- NiPrSi2 [Amm2, No. 38]: HSE06 average DOS within approximately ±0.2 eV of the Fermi level 0.397 states/eV per atom, spin polarization P close to the Fermi level 3.69 %, largest on-site spin moment 1.998 μ_B
- Tl3La3S3TeSe2 [Cm, No. 8]: HSE06 mean atomic volume 32 Å3/atom
- ordered ZnGePSb0.5As0.5 [P1, No. 1], biaxially strained by +1.6% in the (001) plane: DD-RSH-CAM+SOC theoretical lowest direct band-gap energy E_dir 0.952 eV
- HfTiIr2Cu2Ga2 [P-4m2]: PBEsol mean atomic volume 14 Å3/atom
- Zr2HfSiO8 [P-42m, No. 111]: rev-vdW-DF2 (remark: doubtful: it includes the strain energy of another functional's geometry) formation energy -3.5 eV per atom
- LuAgZn2 [Fm-3m]: PBEsol mean atomic volume 17 Å3/atom
- ordered MoSe1.5Te0.5 [P-6m2, No. 187]: rVV10 mean atomic volume 23 Å3/atom
- InLaS2 [Amm2, No. 38]: HSE06 theoretical E_gap 0.0 eV
- PbSrTeO6 [P312, No. 149]: PBEsol B0 86 GPa
- Cu2Pt2AsPS4 [Cm, No. 8]: LDA mean atomic volume 16 Å3/atom
- In3Al2P4Sb [R3m], +1.5% biaxial strain in the (0001) plane: PET-OMAD-S (machine-learned potential) (remark: without LO-TO splitting) highest phonon wavenumber at q = 0 (without LO–TO splitting) 427 cm^-1
- SnCu2MgSe4 [P-42m, No. 111]: HSE06 (remark: doubtful: it includes the strain energy of another functional's geometry) formation energy -0.6 eV per atom
- MgRaAsH [P3m1, No. 156]: PBEsol+SOC (remark: doubtful: it includes the strain energy of another functional's geometry) formation energy -0.8 eV per atom
- ZnCd2SeTe2 [I-4m2, No. 119]: HSE06 theoretical lowest direct band-gap energy E_dir 1.478 eV, hole eff. mass (directional harmonic avg.) 0.244 m₀
- HfZnN2 [I-42d, No. 122], under biaxial strain of +2.4% in the (001) plane, other dimensions fixed: PBEsol theoretical lowest direct band-gap energy E_dir 2.680 eV
- Hg2ZnS3 [Cc, No. 9]: PET-OMat-S (machine-learned potential) arithmetic mean of the Voigt and Reuss shear moduli 20.97 GPa, VRH Young's modulus 55.80 GPa, Poisson's ratio from the Hill-averaged bulk and shear moduli 0.330, aggregate compressional wave velocity VP 3.605 km s⁻¹, transverse sound velocity vt of the polycrystalline aggregate 1.815 km s⁻¹, Debye temperature from elastic constants 208.7 K